Simulation summary

Formula & Space group & System & Method & Remark & Energy of substitution [eV] \\
\hline
MnFe & P-6m2 & Al substituting for Fe, 1 in 18 & DFT (PBEsol) & - & 0.06 \\
MgAu$_3$Cu & #15 & magnesium-site lead (PbMg), 1 in 6 & DFT (PBEsol) & - & 1.86 \\
Al$_2$S$_2$ClBr & #8 & sulfur-site tellurium (TeS) (site 2 of 2), 1 in 12 & r2SCAN+rVV10 & - & 1.50 \\
Ba$_2$NH & #160 & nitrogen-site oxygen (ON), 1 in 7 & r2SCAN+D3(BJ) & doubtful: it includes the strain energy of another functional's geometry & -3.43 \\
SrRh$_6$GeAs$_3$ & #187 & arsenic-site antimony (SbAs), 1 in 9 & PET-MAD-S 1.6 (machine-learned potential) & - & 0.43 \\
ScGaMgO$_4$ & #160 & magnesium-site lithium (LiMg), 1 in 4 & BLYP & doubtful: it includes the strain energy of another functional's geometry & 3.65 \\
MgZn$_5$S$_3$Te$_3$ & #156 & sulfur-site antimony (SbS) (site 1 of 3), 1 in 9 & DFT (LDA) & doubtful: it includes the strain energy of another functional's geometry & 2.26 \\
Cu$_2$HgSiSeTe$_3$ & #8 & mercury-site cadmium (CdHg), 1 in 4 & DFT (LDA) & doubtful: it includes the strain energy of another functional's geometry & -0.45 \\
Ga3AlN2As2 & P3m1 & Se substituting for As (next to 1 Al and 3 Ga), 1 in 8 & PBEsol+D3(BJ) & doubtful: it includes the strain energy of another functional's geometry & -0.45 \\
CuZnBi & - & bismuth-site tin (SnBi) in a sheet, 1 in 8 & SevenNet-0 (machine-learned potential) & - & 0.13 \\
Ta$_3$Ru & #223 & ruthenium-site palladium (PdRu), 1 in 8 & DFT (r2SCAN) & - & 0.35 \\
Y$_4$Ru$_3$Rh & #123 & ruthenium-site cobalt (CoRu) (site 2 of 3), 1 in 12 & DFT (r2SCAN) & - & 0.65 \\
In$_4$P$_2$AsSb & #121 & arsenic-site sulfur (SAs), 1 in 4 & PET-OMat-S (machine-learned potential) & - & -0.48 \\
IrGe$_4$ & #152 & iridium-site molybdenum (MoIr), 1 in 6 & DFT (PBEsol) & - & 1.98 \\
CaAu$_8$Al$_4$ & #12 & aluminum-site silicon (SiAl), 1 in 8 & MS1 & doubtful: it includes the strain energy of another functional's geometry & 1.50 \\
rock-salt InAs & - & indium-site silver (AgIn), 1 in 16 & rev-vdW-DF2 & doubtful: it includes the strain energy of another functional's geometry & 0.74 \\
Ga$_2$Te$_5$ & #87 & gallium-site vanadium, 1 in 8 & DFT (r2SCAN) & - & 0.45 \\
Sc$_2$ZnAl$_3$ & #194 & zinc-site tin (SnZn), 1 in 6 & DFT (r2SCAN) & - & 0.40 \\
TiOBr & #59 & bromine-site chlorine (ClBr), 1 in 8 & rVV10 & - & -0.55 \\
chalcopyrite MgSiAs$_2$ & #122 & silicon-site manganese (MnSi), 1 in 8 & MACE-MPA-0 (machine-learned potential) & - & 1.07 \\
Mg$_3$In$_2$Sn$_3$ & #2 & tin-site cadmium (CdSn) (next to 4 In, 6 Mg and 2 Sn), 1 in 12 & DFT (r2SCAN) & doubtful: the cells may differ in a second way, such as a distortion that only some of them made, so their differences needn't come from the stated change & -0.07 \\
CoAu$_2$CuSn$_4$ & #10 & copper-site cadmium (CdCu), 1 in 4 & hybrid DFT (HSE06) & - & 0.91 \\
CdSe & #225 & selenium-site tellurium (TeSe), 1 in 27 & r2SCAN+rVV10 & - & 0.74 \\
Cs$_2$MgCdP$_2$ & #115 & cadmium-site antimony (SbCd), 1 in 8 & r2SCAN+SOC & - & 2.30 \\
anti-CdI2-type Ti2O & P-3m1 & As substituting for Ti, 1 in 18 & OFR2 & doubtful: it includes the strain energy of another functional's geometry & 1.10 \\
AlSnO$_3$ & #162 & aluminum-site cadmium (CdAl), 1 in 6 & PET-OMat-S+D3(BJ) (machine-learned potential) & - & 7.47 \\
SnSb3 & R-3m & Pb substituting for Sb, 1 in 24 & r2SCAN+SOC & doubtful: it includes the strain energy of another functional's geometry & 0.30 \\
In6P4AsSb & P3m1 & Si substituting for As, 1 in 4 & DFT (PBEsol) & doubtful & 1.01 \\
Ba$_2$InGaO$_5$ & #46 & gallium-site cadmium (CdGa), 1 in 4 & DFT (PBEsol) & - & 4.07 \\
Hf$_3$Zr$_5$N$_8$ & #166 & zirconium-site titanium (TiZr) (site 3 of 3), 1 in 10 & hybrid DFT (HSE06) & - & 0.45 \\
SnGe$_5$Si$_8$ & #44 & germanium-site carbon (CGe) (site 3 of 5), 1 in 10 & hybrid DFT (HSE06) & doubtful: it includes the strain energy of another functional's geometry & 1.93 \\
Ca2AgZn3Sn4 & C222 & Bi substituting for Sn (site 3 of 3), 1 in 12 & PET-MAD-S 1.6 (machine-learned potential) & - & 0.15 \\